formula; symmetry; theory; result
Sc4NiRh2Pd; R-3m; r²SCAN; "scandium 3d density of states at the Fermi energy per eV per scandium atom 0.44; nickel 3d density of states at the Fermi energy per eV per nickel atom 0.56; rhodium 4d density of states at the Fermi energy per eV per rhodium atom 0.39; palladium 4d density of states at the Fermi energy per eV per palladium atom 0.21"
europium mercury oxide Eu3HgO; Pm-3m, no. 221; r2SCAN+rVV10; "europium 5d density of states at the Fermi energy per eV per europium atom 0.79; europium 4f density of states at the Fermi energy per eV per europium atom 1.04; mercury 5d density of states at the Fermi energy per eV per mercury atom 0.027; oxygen 2p density of states at the Fermi energy per eV per oxygen atom 0.043"
Zr3Co2AuAl3 intermetallic; P-62m, no. 189; r²SCAN; "zirconium 4d density of states at the Fermi energy per eV per zirconium atom 0.29; cobalt 3d density of states at the Fermi energy per eV per cobalt atom 0.19; gold 5d density of states at the Fermi energy per eV per gold atom 0.033; aluminum 3p density of states at the Fermi energy per eV per aluminum atom 0.10"
LaIr5 intermetallic; P6/mmm, no. 191; r²SCAN; "lanthanum 5d density of states at the Fermi energy per eV per lanthanum atom 0.36; lanthanum 4f density of states at the Fermi energy per eV per lanthanum atom 0.11; iridium 5d density of states at the Fermi energy per eV per iridium atom 1.27"
scandium zirconium arsenide Sc2ZrAs; Cmcm, no. 63; r²SCAN; "scandium 3d density of states at the Fermi energy per eV per scandium atom 1.07; zirconium 4d density of states at the Fermi energy per eV per zirconium atom 1.36; arsenic 4s density of states at the Fermi energy per eV per arsenic atom 0.010; arsenic 4p density of states at the Fermi energy per eV per arsenic atom 0.10"
N1 S2 Sc4; Cmmm, no. 65; r²SCAN; "scandium 3d density of states at the Fermi energy per eV per scandium atom 0.62; nitrogen 2p density of states at the Fermi energy per eV per nitrogen atom 0.035; sulfur 3p density of states at the Fermi energy per eV per sulfur atom 0.040"
scandium ruthenium antimonide Sc6Ru5Sb; Immm, no. 71; r²SCAN; "scandium 3d density of states at the Fermi energy per eV per scandium atom 0.24; ruthenium 4d density of states at the Fermi energy per eV per ruthenium atom 0.25; antimony 5s density of states at the Fermi energy per eV per antimony atom 0.018; antimony 5p density of states at the Fermi energy per eV per antimony atom 0.25"
Sc5Mg2Pd2Pt intermetallic; P4/mbm, no. 127; r²SCAN; "scandium 3d density of states at the Fermi energy per eV per scandium atom 0.91; palladium 4d density of states at the Fermi energy per eV per palladium atom 0.071; platinum 5d density of states at the Fermi energy per eV per platinum atom 0.14"
ThAu intermetallic; Cmcm, no. 63; r²SCAN; "thorium 6d density of states at the Fermi energy per eV per thorium atom 0.96; thorium 5f density of states at the Fermi energy per eV per thorium atom 0.30; gold 5d density of states at the Fermi energy per eV per gold atom 0.088"
Y2MoRu5B2; P4/mbm; r²SCAN; "yttrium 4d density of states at the Fermi energy per eV per yttrium atom 0.28; molybdenum 4d density of states at the Fermi energy per eV per molybdenum atom 0.54; ruthenium 4d density of states at the Fermi energy per eV per ruthenium atom 0.57; boron 2p density of states at the Fermi energy per eV per boron atom 0.23"
HfNbMoZn intermetallic; P4mm, no. 99; r²SCAN; "hafnium 5d density of states at the Fermi energy per eV per hafnium atom 0.63; niobium 4d density of states at the Fermi energy per eV per niobium atom 1.06; molybdenum 4d density of states at the Fermi energy per eV per molybdenum atom 0.82; zinc 3d density of states at the Fermi energy per eV per zinc atom 0.021"
AgInGa11 intermetallic; C2/m, no. 12; r²SCAN; "silver 4d density of states at the Fermi energy per eV per silver atom 0.065; indium 5s density of states at the Fermi energy per eV per indium atom 0.16; indium 5p density of states at the Fermi energy per eV per indium atom 0.26; gallium 4s density of states at the Fermi energy per eV per gallium atom 0.10; gallium 4p density of states at the Fermi energy per eV per gallium atom 0.28"
Y2Ir3Ge; P63/mmc; r²SCAN; "yttrium 4d density of states at the Fermi energy per eV per yttrium atom 0.39; iridium 5d density of states at the Fermi energy per eV per iridium atom 0.62; germanium 4s density of states at the Fermi energy per eV per germanium atom 0.085; germanium 4p density of states at the Fermi energy per eV per germanium atom 0.41"
MnNi2Rh intermetallic; I-4m2, no. 119; r²SCAN; "manganese 3d density of states at the Fermi energy per eV per manganese atom 0.47; nickel 3d density of states at the Fermi energy per eV per nickel atom 1.06; rhodium 4d density of states at the Fermi energy per eV per rhodium atom 0.97"
tantalum vanadium phosphide Ta2V3P2; C2/m, no. 12; r²SCAN; "tantalum 5d density of states at the Fermi energy per eV per tantalum atom 0.60; vanadium 3d density of states at the Fermi energy per eV per vanadium atom 1.17; phosphorus 3p density of states at the Fermi energy per eV per phosphorus atom 0.067"
NdRhIn5 intermetallic; P4/mmm, no. 123; r²SCAN; "neodymium 5d density of states at the Fermi energy per eV per neodymium atom 0.38; rhodium 4d density of states at the Fermi energy per eV per rhodium atom 0.29; indium 5s density of states at the Fermi energy per eV per indium atom 0.040; indium 5p density of states at the Fermi energy per eV per indium atom 0.18"
In2 Pt2 Rh1 Sn1 Y3; Amm2, no. 38; r²SCAN; "yttrium 4d density of states at the Fermi energy per eV per yttrium atom 0.80; rhodium 4d density of states at the Fermi energy per eV per rhodium atom 0.59; platinum 5d density of states at the Fermi energy per eV per platinum atom 0.17; indium 5s density of states at the Fermi energy per eV per indium atom 0.020; indium 5p density of states at the Fermi energy per eV per indium atom 0.71; tin 5s density of states at the Fermi energy per eV per tin atom 0.024"
palladium platinum antimonide Pd8PtSb2; Immm, no. 71; r²SCAN; "palladium 4d density of states at the Fermi energy per eV per palladium atom 0.37; platinum 5d density of states at the Fermi energy per eV per platinum atom 1.10; antimony 5s density of states at the Fermi energy per eV per antimony atom 0.12; antimony 5p density of states at the Fermi energy per eV per antimony atom 0.36"
Ni2PtIn intermetallic; I4/mmm, no. 139; r²SCAN; "nickel 3d density of states at the Fermi energy per eV per nickel atom 0.88; platinum 5d density of states at the Fermi energy per eV per platinum atom 0.64; indium 5s density of states at the Fermi energy per eV per indium atom 0.032; indium 5p density of states at the Fermi energy per eV per indium atom 0.20"
CoRh4Ir5 intermetallic; P4/mmm, no. 123; r²SCAN; "cobalt 3d density of states at the Fermi energy per eV per cobalt atom 1.09; rhodium 4d density of states at the Fermi energy per eV per rhodium atom 1.02; iridium 5d density of states at the Fermi energy per eV per iridium atom 1.01"
strontium nickel iridium arsenide Sr2Ni3IrAs4; P-4m2, no. 115; r²SCAN; "strontium 4d density of states at the Fermi energy per eV per strontium atom 0.36; nickel 3d density of states at the Fermi energy per eV per nickel atom 0.58; iridium 5d density of states at the Fermi energy per eV per iridium atom 0.95; arsenic 4s density of states at the Fermi energy per eV per arsenic atom 0.057; arsenic 4p density of states at the Fermi energy per eV per arsenic atom 0.42"
barium gold sulfide Ba4Au3S; Pm, no. 6; r²SCAN; "barium 5d density of states at the Fermi energy per eV per barium atom 0.42; gold 5d density of states at the Fermi energy per eV per gold atom 0.018; sulfur 3p density of states at the Fermi energy per eV per sulfur atom 0.061"
YPdCu intermetallic; Cmcm, no. 63; r²SCAN; "yttrium 4d density of states at the Fermi energy per eV per yttrium atom 0.81; palladium 4d density of states at the Fermi energy per eV per palladium atom 0.14; copper 3d density of states at the Fermi energy per eV per copper atom 0.14"
tantalum nickel silicide Ta4NiSi; I422, no. 97; r²SCAN; "tantalum 5d density of states at the Fermi energy per eV per tantalum atom 0.48; nickel 3d density of states at the Fermi energy per eV per nickel atom 0.45; silicon 3p density of states at the Fermi energy per eV per silicon atom 0.056"